Simulation summary

formula, symmetry, system, method, valence band maximum below the vacuum level [eV]
(H3O)Al(H5O2)F5·2H2O, "Pc, #7", "(010) slab, top layer half a plane of H4F2, then 2 H, from the bulk band edges", r²SCAN+rVV10, 8.66
VSnAgO5, "C2/c, #15", "(11-2) slab, top layer O, then O and AgVO, from the bulk band edges", r2SCAN, 7.47